Computed values

Bi4Sb4Te11Se (Pm) by PBEsol+D3 (remark: doubtful: it includes the strain energy of another functional's geometry) → mixing enthalpy with respect to C2/m BiSbTe3 and C2/m BiSbSe3 7.372 meV/atom